First-principles data

Crystal  System  Method  Remark  Result
bare Ag(111) surface  ordered monolayer of the alcohol C8H18O (R-OH → RO* + ½ H2, R = octyl), molecules packed at 3.97 per nm², 2 to a cell  rev-vdW-DF2  -  number of tail bonds in the gauche conformation 0 per cell; mean count of surface attachment bonds 3 per molecule; mean molecule–substrate oxygen–silver bond distance 2.31 Å
pristine (10-10) face of AlN  ordered monolayer of the thiol C11H22S (R-SH → RS* + H*, R = undec-10-enyl, H* on a surface anion), molecules packed at 2.59 per nm², 2 to a cell  rev-vdW-DF2  -  number of tail bonds in the gauche conformation 0 per cell; mean count of surface attachment bonds 2 per molecule; mean molecule–substrate sulfur–aluminum bond distance 2.50 Å
pristine (100) face of TiC  ordered monolayer of the phosphonic acid C4H11O3P (R-PO(OH)2 → RPO3H* + ½ H2, R = butyl), molecules packed at 3.57 per nm², 1 to a cell  rev-vdW-DF2  -  number of tail bonds in the gauche conformation 0 per cell; mean count of surface attachment bonds 2 per molecule; mean molecule–substrate oxygen–titanium bond distance 2.05 Å
bare Ta(110)  ordered monolayer of the alkyne C6H10 (R-C≡CH → RCC* + ½ H2, R = butyl), 5.21 molecules per nm², 2 per cell  rev-vdW-DF2  -  number of tail bonds in the gauche conformation 0 per cell; mean count of surface attachment bonds 6 per molecule; mean molecule–substrate carbon–tantalum bond distance 2.24 Å
bare Ni(111) surface  ordered monolayer of the phosphonic acid C12H24F3O3P (R-PO(OH)2 → RPO3H* + ½ H2, R = 12,12,12-trifluorododecyl), molecules packed at 4.81 per nm², 1 to a cell  rev-vdW-DF2  -  number of tail bonds in the gauche conformation 0 per cell; mean count of surface attachment bonds 2 per molecule; mean molecule–substrate oxygen–nickel bond distance 1.98 Å
bare TiO2(110) in the rutile structure  ordered monolayer of the carboxylic acid C12H22O2 (R-COOH → RCOO* + H*, R = undec-10-enyl, H* on a surface anion), molecules packed at 3.49 per nm², 2 to a cell  rev-vdW-DF2  sensitive to the slab's thickness; protons moved, so the layer isn't quite the equation's product  number of tail bonds in the gauche conformation 0 per cell; mean count of surface attachment bonds 1.5 per molecule; mean molecule–substrate oxygen–titanium bond distance 2.10 Å
bare CoSi2(111), ending in a Si-Co-Si trilayer  ordered monolayer of the carboxylic acid C13H26O2 (R-COOH → RCOO* + ½ H2, R = dodecyl), molecules packed at 4.1 per nm², 2 to a cell  rev-vdW-DF2  -  number of tail bonds in the gauche conformation 0 per cell; mean count of surface attachment bonds 2 per molecule; mean molecule–substrate oxygen–silicon bond distance 1.84 Å; adsorbate–substrate bond distance r(O–Co) 1.98 Å
pristine (10-10) face of GaN  ordered monolayer of the alcohol C8H18O (R-OH → RO* + H*, R = octyl, H* on a surface anion), molecules packed at 4.06 per nm², 2 to a cell  rev-vdW-DF2  -  number of tail bonds in the gauche conformation 0 per cell; mean count of surface attachment bonds 1 per molecule; mean molecule–substrate oxygen–gallium bond distance 1.85 Å
bare Al(111) surface  ordered monolayer of the thiol C4H10S (R-SH → RS* + ½ H2, R = butyl), molecules packed at 4.84 per nm², 1 to a cell  rev-vdW-DF2  -  number of tail bonds in the gauche conformation 0 per cell; mean count of surface attachment bonds 2 per molecule; mean molecule–substrate sulfur–aluminum bond distance 2.45 Å
H-passivated Ge(111) surface with one H per top-layer Ge  ordered monolayer of the alkyne C14H26 (Ge-H* + R-C≡CH → Ge-CH=CHR*, R = dodecyl), molecules packed at 3.61 per nm², 1 to a cell  rev-vdW-DF2  -  number of tail bonds in the gauche conformation 0 per cell; mean count of surface attachment bonds 1 per molecule; adsorbate–substrate bond distance r(C–Ge) 1.96 Å
bare Ru(0001)  ordered monolayer of the phosphonic acid C10H6F17O3P (R-PO(OH)2 → RPO3H* + ½ H2, R = 1H,1H,2H,2H-perfluorodecyl), 2.27 molecules per nm², 1 per cell  rev-vdW-DF2  -  number of tail bonds in the gauche conformation 0 per cell; mean count of surface attachment bonds 2 per molecule; mean molecule–substrate oxygen–ruthenium bond distance 2.12 Å
bare rutile SnO2(110)  ordered monolayer of the thiol C10H5F17S (R-SH → RS* + H*, R = 1H,1H,2H,2H-perfluorodecyl, H* on a surface anion), 1.86 molecules per nm², 2 per cell  rev-vdW-DF2  sensitive to the slab's thickness  number of tail bonds in the gauche conformation 0 per cell; mean count of surface attachment bonds 1 per molecule; mean molecule–substrate sulfur–tin bond distance 2.51 Å
bare Cu(110)  ordered monolayer of the phosphonic acid C4H11O3P (R-PO(OH)2 → RPO3H* + ½ H2, R = butyl), 3.19 molecules per nm², 2 per cell  rev-vdW-DF2  -  number of tail bonds in the gauche conformation 0 per cell; mean count of surface attachment bonds 3.5 per molecule; mean molecule–substrate oxygen–copper bond distance 2.12 Å
pristine (010) surface of β-Ga2O3  ordered monolayer of the phosphonic acid C4H11O3P (R-PO(OH)2 → RPO3H* + H*, R = butyl, H* on a surface anion), molecules packed at 1.46 per nm², 1 to a cell  rev-vdW-DF2  protons moved, so the layer isn't quite the equation's product  number of tail bonds in the gauche conformation 0 per cell; mean count of surface attachment bonds 2 per molecule; mean molecule–substrate oxygen–gallium bond distance 1.85 Å
clean α-Al2O3(1-102) surface  ordered monolayer of the carboxylic acid C5H10O2 (R-COOH → RCOO* + H*, R = butyl, H* on a surface anion), molecules packed at 2.74 per nm², 2 to a cell  rev-vdW-DF2  -  number of tail bonds in the gauche conformation 1 per cell; mean count of surface attachment bonds 2 per molecule; mean molecule–substrate oxygen–aluminum bond distance 1.90 Å
hydroxylated wurtzite ZnO(0001), with 5.6 bridging OH per nm²  ordered monolayer of the silanetriol C10H7F17O3Si (O-H* + R-Si(OH)3 → O-Si(OH)2R* + H2O, R = 1H,1H,2H,2H-perfluorodecyl), molecules packed at 2.77 per nm², 1 to a cell  rev-vdW-DF2  the polar slab has an unscreened field; the silanes aren't cross-linked; protons moved, so the layer isn't quite the equation's product; includes a rearrangement of the surface  number of tail bonds in the gauche conformation 0 per cell; mean count of surface attachment bonds 3 per molecule; adsorbate–substrate bond distance r(Si–O) 1.64 Å; mean molecule–substrate oxygen–zinc bond distance 2.01 Å